Computed values

At the ωB97M-V//ωB97X-D3(BJ) level, gaseous SnH(NH2)2 (name: diamidohydridotin) shows a proportion of Sn 5p character in the vertically ionised molecular orbital of 38 %, a proportion of N 2p character in the vertically ionised molecular orbital of 31 %, a proportion of Sn 5s character in the vertically ionised molecular orbital of 19 %, a proportion of H 1s character in the vertically ionised molecular orbital of 9 % and an rms radius of the hole orbital for vertical ionization of 1.9 Å.
At the ωB97M-V//ωB97X-D3(BJ) level, gaseous SnH2(PMe3) (name: dihydrido(trimethylphosphine)tin) shows a proportion of Sn 5p character in the vertically ionised molecular orbital of 56 %, a proportion of Sn 5s character in the vertically ionised molecular orbital of 24 %, a proportion of H 1s character in the vertically ionised molecular orbital of 14 % and an rms radius of the hole orbital for vertical ionization of 1.9 Å.
According to ωB97M-V//ωB97X-D3(BJ), gaseous SnMe2Br (name: bromodimethyltin) has a proportion of Sn 5p character in the vertically ionised molecular orbital of 48 %, a proportion of Sn 5s character in the vertically ionised molecular orbital of 17 %, a proportion of C 2p character in the vertically ionised molecular orbital of 14 %, a proportion of Br 4p character in the vertically ionised molecular orbital of 12 %, a proportion of H 1s character in the vertically ionised molecular orbital of 4 % and an rms radius of the hole orbital for vertical ionization of 2.0 Å.
According to ωB97M-V//ωB97X-D3(BJ), gaseous Sn(SiH3)2 (name: bis(silyl)tin) has a proportion of Sn 5p character in the vertically ionised molecular orbital of 50 %, a proportion of Si 3p character in the vertically ionised molecular orbital of 18 %, a proportion of Sn 5s character in the vertically ionised molecular orbital of 16 %, a proportion of H 1s character in the vertically ionised molecular orbital of 10 %, a fraction of the vertically ionized orbital outside the occupied free-atom shells of 4 % and an rms radius of the hole orbital for vertical ionization of 2.1 Å.
At the ωB97M-V//ωB97X-D3(BJ) level, gaseous SnH2(OH) (name: dihydrido(hydroxo)tin) shows a proportion of Sn 5p character in the vertically ionised molecular orbital of 54 %, a proportion of Sn 5s character in the vertically ionised molecular orbital of 16 %, a proportion of H 1s character in the vertically ionised molecular orbital of 14 %, a proportion of O 2p character in the vertically ionised molecular orbital of 12 %, a fraction of the vertically ionized orbital outside the occupied free-atom shells of 4 % and an rms radius of the hole orbital for vertical ionization of 1.8 Å.
According to ωB97M-V//ωB97X-D3(BJ), gaseous Sn(NH2) (name: amidotin) has a proportion of Sn 5p character in the vertically ionised molecular orbital of 96 % and an rms radius of the hole orbital for vertical ionization of 1.9 Å.
At the ωB97M-V//ωB97X-D3(BJ) level, gaseous SnHCl (name: chlorohydridotin) shows a proportion of Sn 5p character in the vertically ionised molecular orbital of 37 %, a proportion of H 1s character in the vertically ionised molecular orbital of 22 %, a proportion of Sn 5s character in the vertically ionised molecular orbital of 20 %, a proportion of Cl 3p character in the vertically ionised molecular orbital of 18 % and an rms radius of the hole orbital for vertical ionization of 1.9 Å.
At the ωB97M-V//ωB97X-D3(BJ) level, gaseous SnH(SiH3) (name: hydrido(silyl)tin) shows a proportion of Sn 5p character in the vertically ionised molecular orbital of 51 %, a proportion of Si 3p character in the vertically ionised molecular orbital of 19 %, a proportion of Sn 5s character in the vertically ionised molecular orbital of 16 %, a proportion of H 1s character in the vertically ionised molecular orbital of 9 %, a fraction of the vertically ionized orbital outside the occupied free-atom shells of 4 % and an rms radius of the hole orbital for vertical ionization of 2.0 Å.
At the ωB97M-V//ωB97X-D3(BJ) level, gaseous SnMeBr (name: bromo(methyl)tin) shows a proportion of Sn 5p character in the vertically ionised molecular orbital of 30 %, a proportion of C 2p character in the vertically ionised molecular orbital of 24 %, a proportion of Sn 5s character in the vertically ionised molecular orbital of 20 %, a proportion of Br 4p character in the vertically ionised molecular orbital of 18 % and an rms radius of the hole orbital for vertical ionization of 2.1 Å.
According to ωB97M-V//ωB97X-D3(BJ), gaseous SnH2(NMe3) (name: dihydrido(trimethylamine)tin) has a proportion of Sn 5p character in the vertically ionised molecular orbital of 57 %, a proportion of Sn 5s character in the vertically ionised molecular orbital of 22 %, a proportion of H 1s character in the vertically ionised molecular orbital of 17 % and an rms radius of the hole orbital for vertical ionization of 1.9 Å.
According to ωB97M-V//ωB97X-D3(BJ), gaseous SnH2(OMe) (name: dihydrido(methoxo)tin) has a proportion of Sn 5p character in the vertically ionised molecular orbital of 53 %, a proportion of Sn 5s character in the vertically ionised molecular orbital of 15 %, a proportion of H 1s character in the vertically ionised molecular orbital of 14 %, a proportion of O 2p character in the vertically ionised molecular orbital of 13 %, a fraction of the vertically ionized orbital outside the occupied free-atom shells of 4 % and an rms radius of the hole orbital for vertical ionization of 1.8 Å.
At the ωB97M-V//ωB97X-D3(BJ) level, gaseous SnMeBr2 (name: dibromo(methyl)tin) shows a proportion of Sn 5p character in the vertically ionised molecular orbital of 35 %, a proportion of Br 4p character in the vertically ionised molecular orbital of 27 %, a proportion of Sn 5s character in the vertically ionised molecular orbital of 20 %, a proportion of C 2p character in the vertically ionised molecular orbital of 11 % and an rms radius of the hole orbital for vertical ionization of 2.1 Å.
According to ωB97M-V//ωB97X-D3(BJ), gaseous SnH2Et (name: ethyldihydridotin) has a proportion of Sn 5p character in the vertically ionised molecular orbital of 69 %, a proportion of Sn 5s character in the vertically ionised molecular orbital of 11 %, a proportion of H 1s character in the vertically ionised molecular orbital of 8 %, a proportion of C 2p character in the vertically ionised molecular orbital of 8 % and an rms radius of the hole orbital for vertical ionization of 1.9 Å.